First-principles data

reaction Ru(C2H5)Cp(CO)2* → Ru(CH3CH)Cp(CO)2* + H* on Ru(10-15) precovered with 8.9 O per nm², slab cell with a surface area of 1.69 nm²
functional: RPBE//rev-vdW-DF2
remark: the layer has a lower arrangement that the search missed; the layer rearranges into a higher form than its reference, and a lower one may exist; the search may have missed a lower arrangement of the layer; it binds differently on the clean surface
TS energy shift, covered minus clean surface, gas-referenced: 1.40 eV

HCOOH(ad) → COOH(ad) + H(ad) on EtCp/Ir(211) (EtCp precoverage 1.6 × 10¹⁴ cm⁻²), slab cell with a surface area of 1.82 nm²
functional: optB88-vdW//rev-vdW-DF2
remark: the same calculation in rev-vdW-DF2 missed its lab check on clean surfaces' barriers; the clean surface's cell may differ in width; the clean surface's value is doubtful
TS energy shift, covered minus clean surface, gas-referenced: 0.22 eV